Computed values

H3 I1 Sr2 in P-3m1, No. 164 by r2SCAN → formation energy -1.01 eV atom⁻¹
Sr3SnN in Pm-3m by r²SCAN+rVV10 → formation energy -0.82 eV atom⁻¹
Ti2O3(OH)2·2H2O in P-1 by r2SCAN → formation energy -1.91 eV atom⁻¹
aluminium oxyiodide (AlOI) in Pmmn, No. 59 by rev-vdW-DF2 → formation energy -1.90 eV atom⁻¹
Pt1 Si1 Th1 in I4_1md, No. 109 by r2SCAN → formation energy -1.26 eV atom⁻¹
Al2 Li1 Y1 in P4/mmm, No. 123 by r2SCAN → formation energy -0.27 eV atom⁻¹
F6 La1 Na1 Sr1 in P3, No. 143 by r2SCAN → formation energy -4.09 eV atom⁻¹
F2 K1 in C2/m, No. 12 by r²SCAN+rVV10 → formation energy -2.03 eV atom⁻¹
Fe1 Ga1 Na2 Te4 in I-42m, No. 121 by r²SCAN+rVV10 → formation energy -0.54 eV atom⁻¹
nitratine (nitrate of soda) in R-3c, No. 167 by r2SCAN → formation energy -1.00 eV atom⁻¹; vs measured: formation enthalpy -467.85 kJ/mol (298 K)
Ba2 Ge3 Te1 in P2_1/m, No. 11 by PBEsol → formation energy -0.73 eV atom⁻¹
ScZrPt2 in P-3m1 by PBEsol → formation energy -1.07 eV atom⁻¹
Al1 Ge2 Nb12 Te1 in Fm-3, No. 202 by PBEsol → formation energy -0.28 eV atom⁻¹
B1 Hf3 Nb3 Sn2 in P-62m, No. 189 by r2SCAN → formation energy -0.39 eV atom⁻¹
Hf3 In2 Ru1 Zr3 in P-62m, No. 189 by r2SCAN → formation energy -0.35 eV atom⁻¹
TiAlSi in Cmcm by r2SCAN → formation energy -0.50 eV atom⁻¹